| crystal | case | method | remark | reactive adsorption energy from the gas (negative if exothermic) [eV] |
|---|---|---|---|---|
| HCl adsorbed on fluorinated hexagonal La2O3(0001), with 15.0 F per nm² | coverage 0.83 per nm², reacted: split into Cl (on La) and H (on F), 1 Cl-H bond opened | RPBE-D3//r2SCAN+rVV10 | not checked against measurements; one of several forms of this termination; the surface is metastable, as it has a lower form; other products may be lower | -0.35 |
| SiH3Cl on a (2×2)-O overlayer at hcp hollows on Ru(0001), θ_O = 1/4 ML | coverage 0.99 per nm², reacted: split into SiHCl (on O and Ru) and 2 × H (on Ru), 2 Si-H bonds opened | r2SCAN+rVV10 | not checked against measurements; other products may be lower | -2.78 |
| MeSO3H adsorbed on TiN(111), with a full layer of O in the places of the next N, and H on one O in three | coverage 1.08 per nm², reacted: split into CH3SO3 (unbound) and H (on O), 1 O-H bond opened | rev-vdW-DF2 | not checked against measurements; an idealized termination; other products may be lower | -1.08 |
| NF3 on an otherwise clean W(110) surface | coverage 0.88 per nm², reacted: split into N (on W) and 3 × F (on W), 3 F-N bonds opened | rev-vdW-DF2 | the same calculation in r2SCAN+rVV10 missed its lab check; other products may be lower | -11.55 |
| NH2 on Si(111) whose top Si atoms each carry one CH3 | coverage 0.87 per nm², reacted: its N on 2 Si, inserted into a surface bond, and in the surface 1 Si-Si bond opened | rev-vdW-DF2//r2SCAN+rVV10 | not checked against measurements; electrons probably enter the slab's conduction band, so it's sensitive to the cell and method; other products may be lower | -0.82 |
| SiBr4 on bare C54-phase TiSi2(001) | coverage 0.64 per nm², reacted: split into SiBr2 (on Si and Ti) and 2 × Br (on Ti), 2 Br-Si bonds opened | r2SCAN+rVV10 | not checked against measurements; the thin slab distorts; the surface is metastable, as it has a lower form; other products may be lower | -4.35 |
| HF on amorphous Al2O3 with 7.2 OH/nm² | coverage 0.90 per nm², reacted: split into F (on Al) and H (on O), 1 F-H bond opened | HSE06-D3//r2SCAN+rVV10 | not checked against measurements; one small patch, and a learned potential made the glass; the surface is metastable, as it has a lower form; other products may be lower | -0.96 |
| Si2Cl6 adsorbed on bare Ta(110) | coverage 0.81 per nm², reacted: split into SiCl (on Ta), 5 × Cl (on Ta) and Si (on Ta), 1 Si-Si and 5 Si-Cl bonds opened | r2SCAN+rVV10 | this method missed its lab check; other products may be lower | -11.67 |
| InEt3 adsorbed on bare amorphous InGaZnO4 | coverage 0.86 per nm², reacted: split into InC4H10 (on O) and C2H5 (on In), 1 In-C bond opened | RPBE-D3//r2SCAN+rVV10 | not checked against measurements; one small patch, and a learned potential made the glass; other products may be lower | -2.49 |
| adsorbed Si2Cl6 on clean CoSi2(111) with a Si–Co–Si triple layer as the outermost layer | coverage 0.91 per nm², reacted: split into Si2Cl5 (on Co) and Cl (on Co and Si), 1 Si-Cl bond opened | vdW-DF2 | not checked against measurements; other products may be lower | -0.56 |
| adsorbed CF2 on alpha-quartz SiO2(0001), 9.7 geminal SiOH/nm² | coverage 0.70 per nm², reacted: CHOF2 (with OH from the surface, on Si) | RPBE-D3//r2SCAN+rVV10 | the same calculation in r2SCAN+rVV10 missed its lab check; other products may be lower | -1.00 |
| atomic O adsorbed on hydroxylated MgO(111), with 13.1 bridging OH per nm² | coverage 1.09 per nm², reacted: O2H (with OH from the surface, on Mg) | ωB97M-V//r2SCAN+rVV10 | not checked against measurements; other products may be lower | -1.88 |
| EtSH adsorbed on bare bixbyite In2O3(111) | coverage 0.56 per nm², reacted: split into C2H5S (on In) and H (on O), 1 S-H bond opened | r2SCAN+rVV10 | not checked against measurements; other products may be lower | -2.48 |
| O2 on clean Si0.5Ge0.5(100)-p(2×2) with buckled dimers | coverage 0.82 per nm², reacted: split into O (on Si) and O (on Ge and Si), 1 O-O bond opened | RPBE-D3//r2SCAN+rVV10 | the same calculation in r2SCAN+rVV10 missed its lab check; one random arrangement of the alloy; other products may be lower | -6.28 |
| TMGa/Ni(111) (clean surface) | coverage 1.20 per nm², reacted: split into GaCH3 (on Ni) and 2 × CH3 (on Ni), 2 Ga-C bonds opened | r2SCAN+rVV10 | this method missed its lab check | -2.73 |
| HF-adsorbed hydroxylated m-HfO2 (-111) surface, 2.3 bridging and 2.3 terminal OH groups/nm² | coverage 0.76 per nm², reacted: split into F (on Hf) and H (on O), 1 F-H bond opened | HSE06-D3//r2SCAN+rVV10 | not checked against measurements; other products may be lower | -1.72 |
| MeOH adsorbed on bare GaN(10-10) | coverage 1.01 per nm², reacted: split into CH3O (on Ga) and H (on N), 1 O-H bond opened | HSE06-D3//r2SCAN+rVV10 | not checked against measurements; other products may be lower | -2.42 |
| PH3 on an otherwise clean Ir(111) surface | coverage 0.98 per nm², reacted: split into PH2 (on Ir) and H (on Ir), 1 P-H bond opened | r2SCAN+rVV10 | this method missed its lab check; other products may be lower | -2.79 |
| SiH2(NMe2)2 adsorbed on bare RuAl(110) | coverage 1.00 per nm², reacted: split into SiC4H12N2 (on Al and Ru) and 2 × H (on Ru), 2 Si-H bonds opened | rev-vdW-DF2 | the same calculation in r2SCAN+rVV10 missed its lab check; other products may be lower | -3.66 |
| ZnEt2 adsorbed on bare Cu(111) | coverage 0.67 per nm², reacted: split into ZnC2H5 (on Cu) and C2H5 (on Cu), 1 Zn-C bond opened | vdW-DF2 | the same calculation in r2SCAN+rVV10 missed its lab check; other products may be lower | -0.60 |
| SiCl2 on an otherwise clean Mo(110) surface | coverage 0.89 per nm², reacted: split into Si (on Mo) and 2 × Cl (on Mo), 2 Si-Cl bonds opened | rev-vdW-DF2 | the same calculation in r2SCAN+rVV10 missed its lab check; other products may be lower | -5.25 |
| AlN(0001) with NH2 on three of every four top Al atoms and NH3 on the fourth, with adsorbed HBr | coverage 1.00 per nm², reacted: split into Br (unbound) and H (on N), 1 Br-H bond opened | HSE06-D3//r2SCAN+rVV10 | not checked against measurements; the slab has an unscreened polarization field; other products may be lower | -1.46 |
| SiF4 on θ-TaN(0001), clean Ta-terminated slab | coverage 1.12 per nm², reacted: split into SiF3 (on Ta) and F (on Ta), 1 Si-F bond opened | rev-vdW-DF2 | the same calculation in r2SCAN+rVV10 missed its lab check; the surface is metastable, as it has a lower form; other products may be lower | -2.07 |
| HF adsorbed on bare monoclinic ZrO2(001) | coverage 0.93 per nm², reacted: split into F (on Zr) and H (on O), 1 F-H bond opened | r2SCAN+rVV10 | not checked against measurements; the surface is metastable, as it has a lower form | -3.00 |
| hexafluoroacetylacetone (enol) adsorbed on amorphous Si2N2O with 1.7 NH2, 3.4 OH and 3.4 NH per nm² | coverage 0.85 per nm², reacted: split into C5HO2F6 (unbound) and H (on N), 1 O-H bond opened | r2SCAN+rVV10 | not checked against measurements; one small patch, and a learned potential made the glass; the surface is metastable, as it has a lower form; other products may be lower | -1.02 |
| O3 adsorbed on the clean, buckled-dimer Ge(100)-p(2×2) surface | coverage 0.78 per nm², reacted: split into O (on Ge) and O2 (on Ge), 1 O-O bond opened | HSE06-D3//r2SCAN+rVV10 | the same calculation in r2SCAN+rVV10 missed its lab check; other products may be lower | -6.22 |
| AlMe3 adsorbed on InP(100)-(2×2), ending in P dimers with one H each | coverage 0.72 per nm², reacted: split into AlC2H6 (on P) and CH3 (on P), 1 Al-C bond opened | rev-vdW-DF2//r2SCAN+rVV10 | not checked against measurements; counts from the monomer, though the vapour can be largely dimers; other products may be lower | -1.91 |
| clean beta-phase Ga2O3(010) substrate after Si2Cl6 adsorption | coverage 0.73 per nm², reacted: split into Si2Cl4 (on O) and 2 × Cl (on Ga), 2 Si-Cl bonds opened | ωB97M-V//r2SCAN+rVV10 | not checked against measurements; the surface is metastable, as it has a lower form; other products may be lower | -5.53 |
| clean beta-phase Si3N4(0001) substrate after HF adsorption | coverage 0.67 per nm², reacted: split into F (on Si) and H (on N), 1 F-H bond opened | ωB97M-V//r2SCAN+rVV10 | not checked against measurements; the surface is metastable, as it has a lower form | -4.21 |
| HfCp2Me2 adsorbed on bare Cu2O(111) | coverage 0.81 per nm², reacted: split into HfC11H13 (on Cu and O) and CH3 (on Cu), 1 Hf-C bond opened | RPBE-D3//r2SCAN+rVV10 | not checked against measurements; the surface is metastable, as it has a lower form; other products may be lower | -2.96 |